Computed values

Within PET-OMat-S (machine-learned potential), TeMoO6 in P4/mmm, tetragonal is found to have an atomic volume of 14 Å³/atom.
Within rev-vdW-DF2, Na3HF2 in C2/m, monoclinic (+1.6% [100] uniaxial strain, lateral dimensions fixed) (remark: doubtful) is found to have a direction-averaged hole mass m_h (harmonic mean) of 3.116 mₑ.